Computed values

With r²SCAN+rVV10, we obtain for In2Te6Zn3 (R3) a shear modulus G of 19 GPa and a tensile modulus of 50 GPa.
Calculations on AgCdCuSe4Si (Pc) with HSE yield a computed minimum direct energy gap of 1.46 eV and a computed energy gap including spin-orbit interaction of 1.43 eV.